With r²SCAN, we obtain for Sc8As4PS3 (R-3m) a minimum Sc–P interatomic distance of 2.65 Å, a minimum Sc–As interatomic distance of 2.68 Å and a minimum Sc–S interatomic distance of 2.68 Å.